Computed values

S/Nb(110) with 9.8 S atoms nm⁻² adsorbed on the originally clean surface, reaction 1/2 S2(g) → S(surface), 0.92 nm² cell by rev-vdW-DF2//r²SCAN+rVV10 (remark: r2SCAN+rVV10 missed its lab check; a rebuilt layer, which a real surface needn't reach) → mean differential reaction energy over the range from zero to this coverage -3.52 eV, average ΔE of reaction over the coverage range from 6.5 per nm² to the present coverage -2.84 eV
proton dissociation step [Ce(HO2)2(H2O)5]^2+ <=> [Ce(HO2)(O2)(H2O)5]^+ + H^+ in water, ligand, in any protonation state: peroxide by PBE0-D3(BJ)/SMD//B3LYP-D4 with 12 explicit outer waters (remark: the same calculation in ωB97M-V/SMD missed its lab check; the method's mean absolute error on like measurements is 2.2 log units) → −log Ka at 25 °C -0.3